rubidium silver fluoride Rb2AgF4 (space group Cmce)
functional: DFT (r2SCAN)
remark: the magnetic order is undecided
net moment: 0.14 μB per atom

KCuH2 (space group C2/c)
functional: DFT (r2SCAN)
net moment: 0.00 μB per atom

niobium molybdenum fluoride NbMoF8 (space group Cmmm)
functional: r²SCAN+U
net moment: 0.00 μB per atom

cesium barium iodide CsBa2I5 (space group Cmcm)
functional: DFT-PBE
net moment: 0.00 μB per atom

lithium gadolinium gallium sulfide Li2GdGaS4 (space group I-42m)
functional: DFT (r2SCAN)
net moment: 0.00 μB per atom

Cs2VO2(AsO4) (space group Pmc21)
functional: DFT (LDA)
net moment: 0.00 μB per atom

gallium hafnium telluride Ga2HfTe4 (space group P63/mmc)
functional: DFT (r2SCAN)
net moment: 0.00 μB per atom

strontium manganese ruthenium germanide SrMnRuGe2 (space group P4/nmm)
functional: DFT (r2SCAN)
net moment: 0.00 μB per atom

Na2Ni2TeO6 (space group Pnma)
functional: r²SCAN+U
net moment: 0.00 μB per atom

SO3Cl2 (space group P21)
functional: rev-vdW-DF2
net moment: 0.00 μB per atom

cesium mercury chloride CsHg2Cl3 (space group P4/mmm)
functional: hybrid DFT (HSE06)
net moment: 0.00 μB per atom

strontium aluminum thorium oxide SrAl2ThO6 (space group I4/mmm)
functional: DFT-PBEsol
net moment: 0.00 μB per atom

cesium lead iodide (space group Fddd)
functional: r²SCAN+rVV10
net moment: 0.00 μB per atom

MgMn2SeF4 (space group P-4m2)
functional: r²SCAN+U
net moment: 0.00 μB per atom

U3Sb2As3 (space group P21/m)
functional: r²SCAN+rVV10
net moment: 0.36 μB per atom

barium beryllium fluoride Ba2BeF6 (space group C2/c)
functional: DFT (r2SCAN)
net moment: 0.00 μB per atom